Neutral Ru on the Si site (next to 6 Ru and 3 Zr) in ZrRuSi (Cc) (36-atom simulation cell) was studied in rMS-RPBEl (remark: doubtful: the average over energy may be far from the value at the Fermi level itself, and can even change the other way), where its electronic DOS in a window of about ±0.4 eV centered on the Fermi energy equals 0.423 states/eV per atom.

ordered Sr0.5Ca0.5Bi3 (P4/mmm) was studied in MS1, where its electronic DOS in a window of about ±0.4 eV centered on the Fermi energy equals 0.512 states/eV per atom.

Within MACE-MPA-0 (machine-learned potential), Ca2LaYGa4SiGe3 (Cm) is found to have a modulus of rigidity (Hill average) of 38.34 GPa, an aggregate Young's modulus Y (VRH) of 94.28 GPa, a highest Γ-point phonon frequency of the simulation cell of 306.5 cm^-1, an energy relative to the composition-weighted average of Ca2LaYGa4Si4 and Ca2LaYGa4Ge4 in their C2/m forms of -1.083 meV per atom, a Poisson's ratio (Voigt–Reuss–Hill average) of 0.230 and a longitudinal sound velocity vl (polycrystalline) of 4.633 km/s.

Within HSE06, the (11-20) facet of Cs2NaFeH6 (P-3m1) (film 9.2 angstroms in thickness) is found to have a calculated energy band gap of 2.05 eV.

Within r²SCAN+rVV10, Cd substituting for Fe in Rb3FeO3 (C2/m) (1 in 4) is found to have a total spin magnetic moment of the cell of 4 μB and a maximum local spin moment of 3.689 μB.

As7P (P1) was studied in rVV10, where its E_form equals 0.04 eV per atom.

Within HSE06, a substitutional Pd impurity at the Cu site (next to 4 Ag and 8 Al) in AgCu3Al12 (Fmmm) (on 1 of 6 sublattice sites) is found to have an electronic DOS in a window of about ±0.4 eV centered on the Fermi energy of 0.258 states/eV per atom.

Within r2SCAN, Pt2Pd4In (C2/m) is found to have a calculated energy band gap of 0.00 eV.

Within PBEsol, the (100) surface of HfTiTa2Ge2 (I4mm) (3.8 Å film) is found to have an electronic DOS in a window of about ±0.2 eV centered on the Fermi energy of 1.398 states/eV per atom.

The (010) facet of Ag2HgSiSeTe3 (Cm) (film 8.8 angstroms in thickness) was studied in r2SCAN, where its calculated lowest direct band-gap energy E_dir equals 1.553 eV.

Cr3Si-type trimolybdenum silicide was studied in HSE06, where its electronic DOS in a window of about ±0.4 eV centered on the Fermi energy equals 0.367 states/eV per atom.

Within LDA, ZrCo3Ni3Si6 (Cmm2) (remark: doubtful: the smearing may have much effect on the result) is found to have a maximum local spin moment of 0.000 μB.